DFT results

compound, case, functional, remark, result
an isolated pair of neutral Mo and Pt atoms, "lowest electronic state found, classical scattering by the repulsive part of the potential, by centre-of-mass energy", scalar-relativistic ωB97M-V, not checked against measurements, momentum-transfer cross section (at 100 eV) 4.95 Å²; momentum-transfer cross section (at 300 eV) 3.34 Å²; momentum-transfer cross section (at 1000 eV) 1.99 Å²; momentum-transfer cross section (at 3000 eV) 1.12 Å²
gaseous GePh4, -, PBE0-D3(BJ), -, dipole moment 0.01 D; HOMO energy -7.12 eV; calculated HOMO-LUMO gap 6.39 eV; zero-point energy 956.9 kJ/mol; standard entropy at 298 K 628 J/(mol K); harmonic wavenumber of the strongest infrared band 723 cm-1
amorphous HfO₂ surface bearing 6.7 OH groups per nm², "reaction Ru(cymene)(chd) → Ru(cymene)* + chd (Ru(cymene)(chd) = (1,3-cyclohexadiene)(p-cymene)ruthenium), 1.19 nm² periodic slab model", HSE06-D3(BJ)//r2SCAN+rVV10, r2SCAN+rVV10 missed its lab check on barriers; a lower path may exist; crowded by its periodic images; one patch of a glass that a learned potential made, activation barrier (from the adsorbed state) 3.37 eV; transition-state energy (relative to the separated reactants) 1.60 eV
reaction RuCp(CO)* → Ru(CO)* + (Cp)* on Ru(10-15), -, harmonic transition-state theory on optB88-vdW//rev-vdW-DF2, the same calculation in rev-vdW-DF2 missed its lab check on barriers, "log10 of the forward rate constant in s⁻¹ (200 °C) 5.7; log10 of the forward rate constant in s⁻¹ (300 °C) 7.0; log10 of the forward rate constant in s⁻¹ (400 °C) 8.0; log10 of the backward rate constant in s⁻¹ (300 °C, per site at unit coverages) 8.3"
gaseous SnMe(OH)⁺, "doublet, cation of: hydroxo(methyl)tin", ωB97X-D3(BJ), -, Sn-C distance 2.213 Å; Sn-O distance 1.908 Å; C-Sn-O angle 103 degrees
amorphous Ta₂O₅ surface bearing 4.7 OH groups per nm², "reaction O-H* + Hf(NMe2)4 → O-Hf(NMe2)3* + HNMe2 (Hf(NMe2)4 = tetrakis(dimethylamido)hafnium) at a full inhibitor layer of acetic acid (bound by AcOH + OH* → C2H3O2* + H2O; 3.9 per nm²), less one molecule per cell,, 1.27 nm² periodic slab model", optB88-vdW//r2SCAN+rVV10, not checked against measurements; one patch of a glass that a learned potential made; the separated products may be too high; the slab has a lower form, reaction energy (from the separated reactants to the separated products) -1.89 eV
"the aqueous conversion of [Y(H2PO4)(H2O)7]²⁺ (square antiprismatic, singlet, ligand bound by 1 phosphoryl O, protonated at phosphoryl O ×2) to [Y(H2PO4)(H2O)6]²⁺ (capped trigonal prismatic, singlet, ligand bound by 1 phosphoryl O, protonated at phosphoryl O ×2)", "balanced by liquid water; ligand, in any protonation state: phosphate", r2SCAN-D4/SMD//B3LYP-D4 with no outer waters, not checked against measurements, standard Gibbs energy change at 25 °C 4.8 kJ/mol
gaseous InMe3(thf), name: trimethyl(tetrahydrofuran)indium, ωB97M-V//ωB97X-D3(BJ), the ion is at best metastable, In 5p share of the extra electron's orbital in the fragmented anion 57 %; In 5s share of the extra electron's orbital in the fragmented anion 18 %; C 2p share of the extra electron's orbital in the fragmented anion 9 %; H 1s share of the extra electron's orbital in the fragmented anion 6 %; share of the extra electron's orbital in the fragmented anion that lies outside the free atoms' occupied shells 6 %; root-mean-square radius of the extra electron's orbital in the fragmented anion 2.3 Å